Compound  Space group  Method  Formation energy [eV per atom]  experimental value
Mn2CrI7  C2  r²SCAN+U  -0.6  -
high-pressure delta-V₂O₅  -  DFT-r2SCAN  -2.4  V2O5 (orthorhombic, Pmmn): formation enthalpy = -1558 kJ/mol (298 K)
FeRbF₃  C2/c, #15  r²SCAN+U  -2.7  -
AuAgCl₄  I4/m, #87  rev-vdW-DF2  -0.4  -
LuAuBe  P63/mmc  DFT-r2SCAN  -0.6  -
NiBi2  C2/m  DFT-PBEsol  -0.1  -
Fe₃O₄  Imma, #74  r²SCAN+U+rVV10  -1.7  Fe3O4 (Fd-3m): formation enthalpy = -1118.4 kJ/mol
HfTa5SnSb  Pmm2  DFT-r2SCAN  -0.1  -
Cu₂SrSiSe₄  Ama2, #40  DFT-PBE  -0.8  -
AgAsF₇  P2₁/m, #11  DFT-r2SCAN  -2.0  -
AlLiRb₂F₆  P4/mmm, #123  r²SCAN0  -3.5  -
P₅N₅Cl₁₀  P1, #1  r²SCAN+D4  -0.7  P4N4Cl8 (phase not stated): formation enthalpy = -259.2 kcal/mol (relative to white phosphorus)
antiperovskite ZnFe₃C  -  DFT-PBE  0.0  -
ReMgSr₂O₆  I4/m, #87  DFT-r2SCAN  -2.7  -
Hf₂Sc₂O₇  Cc, #9  DFT-r2SCAN  -3.8  -
ThOS  P4/nmm  rev-vdW-DF2  -3.2  -